DFT results

| Formula | System | Functional | Remark | Result |
|---|---|---|---|---|
| hexagonal wurtzite AlN with a cation-site Ti fraction of 2.08% and an anion-site C fraction of 2.08% | zero stress, single Al47TiCN47 SQS, monodomain state | r2SCAN+rVV10 | not checked against measurements | stress-form piezoelectric constant (e33) 1.54 C/m²; stress-form piezoelectric constant (e31) -0.59 C/m²; stress-form piezoelectric constant (e15) -0.29 C/m²; e31,eff of a substrate-clamped thin film -1.04 C/m² |
| polar orthorhombic (Pca21) ZrO2 with Ba on 3.12% of the cation sites and Nb on 6.25% of the cation sites | stress-free, one quasi-random Zr29Nb2BaO64 cell, single domain, axis 1 the long one and 3 along the polarization as counted from fluorite | r2SCAN+rVV10 | not checked against measurements | stress-form piezoelectric constant (e33) -1.83 C/m²; stress-form piezoelectric constant (e31) -2.15 C/m²; stress-form piezoelectric constant (e32) -2.05 C/m²; stress-form piezoelectric constant (e15) -0.24 C/m²; stress-form piezoelectric constant (e24) 0.86 C/m² |
| wurtzite Al0.75Sc0.25N with Zn on 4.17% of the cation sites and Si on 4.17% of the cation sites | stress-free, one quasi-random Al32Sc12Si2Zn2N48 cell, single domain | r2SCAN meta-GGA | not checked against measurements | stress-form piezoelectric constant (e33) 2.12 C/m²; stress-form piezoelectric constant (e31) -0.67 C/m²; stress-form piezoelectric constant (e15) -0.27 C/m²; e31,eff of a substrate-clamped thin film -1.73 C/m² |
| wurtzite AlN alloyed with Mg and Si at 8.33% and 8.33% of the cation sites, respectively | (0001) thin film under +3% biaxial strain, one quasirandom Al40Mg4Si4N48 supercell, monodomain state | DFT (PBEsol) | not checked against measurements | stress-form piezoelectric constant (e33) 2.28 C/m²; stress-form piezoelectric constant (e31) -0.47 C/m²; stress-form piezoelectric constant (e15) -0.14 C/m²; e31,eff of a substrate-clamped thin film -1.43 C/m² |
| polar orthorhombic (Pca21) ZrO2 with Y on 6.25% of the cation sites and compensating vacancies on 1.56% of the O sites | (111) film at -1% biaxial strain, one quasi-random Zr30Y2O63 cell, single domain, axis 1 the long one and 3 along the polarization as counted from fluorite | DFT-LDA | not checked against measurements | stress-form piezoelectric constant (e33) -1.85 C/m²; stress-form piezoelectric constant (e31) -0.53 C/m²; stress-form piezoelectric constant (e32) -1.69 C/m²; stress-form piezoelectric constant (e15) -0.04 C/m²; stress-form piezoelectric constant (e24) 0.80 C/m² |
| ZrO2 (polar orthorhombic Pca2₁) doped with Ga on 6.25% of the cation sublattice and charge-balanced by vacancies on 1.56% of O sites | (001) film, +3% biaxial strain, Zr30Ga2O63 SQS cell, single domain, axis 1 = long axis, axis 3 ∥ P (fluorite reference) | DFT-LDA | not checked against measurements | stress-form piezoelectric constant (e33) -2.19 C/m²; stress-form piezoelectric constant (e31) -2.28 C/m²; stress-form piezoelectric constant (e32) -1.91 C/m²; stress-form piezoelectric constant (e15) -0.48 C/m²; stress-form piezoelectric constant (e24) 0.79 C/m² |
| La-substituted wurtzite Al0.67Sc0.33N (16.7% cation-site substitution) | (0001) thin film under -3% biaxial strain, one quasirandom Al24Sc16La8N48 supercell, monodomain state | DFT (PBEsol) | not checked against measurements | stress-form piezoelectric constant (e33) 1.76 C/m²; stress-form piezoelectric constant (e31) -0.72 C/m²; stress-form piezoelectric constant (e15) -0.94 C/m²; e31,eff of a substrate-clamped thin film -1.64 C/m² |
| Gd-substituted wurtzite GaN (16.7% cation-site substitution) | zero stress, single Ga40Gd8N48 SQS, monodomain state | r2SCAN+rVV10 | not checked against measurements | stress-form piezoelectric constant (e33) 1.20 C/m²; stress-form piezoelectric constant (e31) -0.56 C/m²; stress-form piezoelectric constant (e15) -0.36 C/m²; e31,eff of a substrate-clamped thin film -1.03 C/m² |
| hexagonal wurtzite Al0.67Sc0.33N with a cation-site Si fraction of 8.33% and an anion-site C fraction of 8.33% | zero stress, single Al28Sc16Si4C4N44 SQS, monodomain state | DFT (PBEsol) | not checked against measurements | stress-form piezoelectric constant (e33) 2.97 C/m²; stress-form piezoelectric constant (e31) -0.82 C/m²; stress-form piezoelectric constant (e15) -0.22 C/m²; e31,eff of a substrate-clamped thin film -2.87 C/m² |
| wurtzite ZnO alloyed with Li and In at 4.17% and 4.17% of the cation sites, respectively | zero stress, single Zn44Li2In2O48 SQS, monodomain state | r2SCAN meta-GGA | not checked against measurements | stress-form piezoelectric constant (e33) 1.34 C/m²; stress-form piezoelectric constant (e31) -0.65 C/m²; stress-form piezoelectric constant (e15) -0.50 C/m²; e31,eff of a substrate-clamped thin film -1.35 C/m² |
| Hf0.5Zr0.5O2 (polar orthorhombic Pca2₁) doped with Y on 18.8% of the cation sublattice and charge-balanced by vacancies on 4.69% of O sites | mechanically free, single Hf13Zr13Y6O61 SQS, monodomain, long axis as 1, polarization as 3, sign of P taken from the fluorite reference | r2SCAN+rVV10 | not checked against measurements; the polar phase is strongly distorted; a more distorted form of the stress-free polar phase is lower; functionals disagree widely | stress-form piezoelectric constant (e33) -0.71 C/m² |
| wurtzite AlN with B on 8.33% of the cation sites and Gd on 8.33% of the cation sites | stress-free, one quasi-random Al40B4Gd4N48 cell, single domain | DFT-LDA | not checked against measurements | stress-form piezoelectric constant (e33) 1.74 C/m²; stress-form piezoelectric constant (e31) -0.57 C/m²; stress-form piezoelectric constant (e15) -0.42 C/m²; e31,eff of a substrate-clamped thin film -1.23 C/m² |
| charge-compensated Gd/Ga co-doped polar orthorhombic Hf0.5Zr0.5O2 (Pca2_1) with Gd on 3.12% and Ga on 3.12% of cation sites and vacancies on 1.56% of O sites | mechanically free, single Hf15Zr15GdGaO63 SQS, monodomain, long axis as 1, polarization as 3, sign of P taken from the fluorite reference | HSE06 hybrid DFT | not checked against measurements | stress-form piezoelectric constant (e33) -1.09 C/m²; stress-form piezoelectric constant (e31) -1.64 C/m²; stress-form piezoelectric constant (e32) -1.38 C/m²; stress-form piezoelectric constant (e15) -0.22 C/m²; stress-form piezoelectric constant (e24) 0.64 C/m² |
| polar orthorhombic (Pca21) ZrO2 with Ca on 3.12% of the cation sites and compensating vacancies on 1.56% of the O sites | (001) film at -3% biaxial strain, one quasi-random Zr31CaO63 cell, single domain, axis 1 the long one and 3 along the polarization as counted from fluorite | DFT (PBEsol) | not checked against measurements; functionals disagree widely | stress-form piezoelectric constant (e33) -0.43 C/m² |
| ZrO2 (polar orthorhombic, No. 29) doped with Sc and Ta on 12.5% and 12.5% of the cation sites respectively | mechanically free, single Zr24Sc4Ta4O64 SQS, monodomain, long axis as 1, polarization as 3, sign of P taken from the fluorite reference | HSE06 hybrid DFT | not checked against measurements | stress-form piezoelectric constant (e33) -1.51 C/m²; stress-form piezoelectric constant (e31) -2.56 C/m²; stress-form piezoelectric constant (e32) -1.89 C/m²; stress-form piezoelectric constant (e15) -0.45 C/m²; stress-form piezoelectric constant (e24) 0.59 C/m² |
| Hf0.5Zr0.5O2 (polar orthorhombic Pca2₁) doped with Y on 6.25% of the cation sublattice and charge-balanced by vacancies on 1.56% of O sites | (001) film, +1% biaxial strain, Hf15Zr15Y2O63 SQS cell, single domain, axis 1 = long axis, axis 3 ∥ P (fluorite reference) | r2SCAN+rVV10 | not checked against measurements | stress-form piezoelectric constant (e33) -1.69 C/m²; stress-form piezoelectric constant (e31) -1.83 C/m²; stress-form piezoelectric constant (e32) -1.65 C/m²; stress-form piezoelectric constant (e15) -0.32 C/m²; stress-form piezoelectric constant (e24) 0.57 C/m² |